Q: What does r2SCAN meta-GGA give for substitutional Rh on the Zr site in polar orthorhombic ZrO₂?
A: The distance between Rh and its nearest neighbor O in the -2 charge state is 2.07 Å, the Rh dopant offset from the lattice site at q = -2 is 0.36 Å, the distance between Rh and its nearest neighbor O in the -3 charge state is 2.00 Å and the Rh dopant offset from the lattice site at q = -3 is 0.95 Å.

Q: What does HSE06 hybrid DFT give for Rh on Ti's site in anatase TiO2 (space group I41/amd)?
A: The distance between Rh and its nearest neighbor O in the 0 charge state is 1.88 Å, the Rh dopant offset from the lattice site at q = 0 is 0.05 Å, the distance between Rh and its nearest neighbor O in the -1 charge state is 2.00 Å and the Rh dopant offset from the lattice site at q = -1 is 0.01 Å.

Task: estimate the r2SCAN meta-GGA result for substitutional Rh on the Ta site in B-Ta₂O₅.
Answer: distance between Rh and its nearest neighbor O in the +3 charge state 1.81 Å, Rh dopant offset from the lattice site at q = +3 0.17 Å, distance between Rh and its nearest neighbor O in the +2 charge state 1.82 Å, Rh dopant offset from the lattice site at q = +2 0.16 Å, distance between Rh and its nearest neighbor O in the +1 charge state 1.81 Å and Rh dopant offset from the lattice site at q = +1 0.13 Å